Calculated properties

Within PBEsol on HSE06 geometries, a Mg–C defect pair ($\mathrm{Mg_{Si}}$–$\mathrm{C_{Si}}$) in 4H-carborundum (4H polytype, charge -1, spin 1/2, on the quasi-cubic site of Si and the quasi-cubic site of Si, about C1 symmetry, nucleus: C with 3 Si at 1.82 to 1.83 Å and 1 Mg at 2.08 Å, 3.42 Å from the atom with the most spin) (remark: rough, as it's sensitive to the k-mesh) is found to have an isotropic ¹³C hyperfine coupling constant of 2.57 MHz and a b(¹³C) (where A∥ = a + 2b) of 3.04 MHz.

A Sn–Be defect pair ($\mathrm{Sn_{C}}$–$\mathrm{Be_{C}}$) in diamond (carbon) (charge +1, spin 1/2, about Cs symmetry, nucleus: C with 3 C at 1.50 to 1.52 Å and 1 Sn at 2.00 Å, with the most spin, mean of 2 alike) was studied in HSE06 hybrid DFT, where its isotropic ¹³C hyperfine coupling constant equals 31.8 MHz, its b(¹³C) (where A∥ = a + 2b) equals 23.3 MHz, its N↑ − N↓ in the atom's Voronoi cell equals 0.190 electrons, its integrated s spin density inside the atomic PAW sphere equals 0.008 electrons and its p-projected spin magnetization within the atom's PAW sphere equals 0.126 electrons.